Computed values

Compound	Space group	System	Method	Remark	Calculated bandgap energy [eV]	experiment
rhombohedral NiPtTe$_{2}$	R3m	(0001) in-plane biaxial strain of +1.6%, no out-of-plane cell relaxation	DFT (PBEsol)	-	0.00	-
rhombohedral ordered Li$_{0.5}$Na$_{0.5}$Cl	R$\bar{3}$m	at 9 gigapascals	HSE06+SOC	-	7.97	-
h-BN	P63/mmc	-	GW (G0W0@PBE)	-	5.11	band gap = 6.5 eV (hexagonal, approximate value)
10H-zinc(II) sulfide	P6$_{3}$mc	biaxial ε$_{∥}$ = -0.8%, (0001) plane	r2SCAN meta-GGA	-	2.75	unstrained ZnS (β (cubic)): band gap = 3.6 eV (direct)
CrB-type HfAl	Cmcm	at 20 GPa	DFT (PBEsol)	-	0.00	-
Bi6Te5Se	P3m1	-3% biaxial strain in the (0001) plane, other dimensions held	GLLB-SC	doubtful: the k-points may have missed a band edge, or a crossing of bands	0.29	-
tetragonal AlGa$_{2}$P$_{3}$	I$\bar{4}$m2	at 2 gigapascals	DFT (PBE)	-	1.63	-
GeSnSi4N8	P1	+2.4% uniaxial strain along [100]	HSE06@PBE	-	4.12	-
cubic BaTiO3	Pm-3m	on the lattice of PbTiO3	DFT (PBE)	-	1.79	unstrained BaTiO3 (Pm-3m): band gap = 3.41 eV (thermal gap from high-temperature equilibrium conductivity (above 600 C), conductivity minimum vs PO2)
ε-iron monosilicide	P2$_{1}$3	-	r2SCAN meta-GGA	-	0.24	band gap = 0.04 eV (approximate, correlated semiconductor, low-temperature gap)
ScAlO3	C2/m	+1.6% biaxial strain in the (001) plane	HSE06 hybrid DFT	-	6.19	-
monoclinic ordered Ba$_{0.5}$Sr$_{0.5}$Ga$_{2}$Te$_{4}$	C2	-	HSE06@PBE	-	0.67	-
orthorhombic Zr$_{2}$LaNaO$_{6}$	Amm2	-	PBE0@PBE	-	6.10	-
trigonal SnHfS$_{4}$	P$\bar{3}$m1	uniaxial [11$\bar{2}$0] strain of -0.5%	PBE+D3(BJ)	-	0.90	-
cubic dirubidium sulfide	-	at 6 gigapascals	GW (G0W0@LDA)	-	3.95	-
trigonal SnNbS$_{2}$Se$_{2}$	P3m1	-	LDA (VWN)	-	0.00	-
monoclinic Cu$_{4}$CdMnSi$_{2}$Se$_{8}$	Pm	-	DFT (PBEsol)	-	0.50	-
ScGe2SbTe5	P3m1	+1% biaxial strain in the (0001) plane, other dimensions held	PBEsol0	-	1.27	-
CaCuO2	P4/mmm	-3% biaxial strain in the (100) plane	DFT (PBEsol)	-	0.00	unstrained CaCuO2 (P4/mmm): band gap = 1.5 eV
monoclinic Al$_{4}$SnZnO$_{8}$	C2/m	-	HSE06@PBE	-	1.34	-
orthorhombic lead sulphate	Pmn2$_{1}$	-	DFT (PBEsol)	-	3.88	-
orthorhombic WCu$_{2}$S$_{2}$Se$_{2}$	Fmm2	at 2 gigapascals	GW (G0W0@PBEsol)	-	1.44	-
A15 V$_{3}$As	Pm$\bar{3}$n	biaxial ε$_{∥}$ = +0.5%, (110) plane	B3LYP	-	0.00	unstrained V3As (A15, Pm-3n): band gap = 0 eV (a metal, no gap)
rhombohedral Sn$_{2}$Sb$_{2}$Te$_{5}$	R3m	biaxial ε$_{∥}$ = -1%, (0001) plane	rev-vdW-DF2	-	0.00	-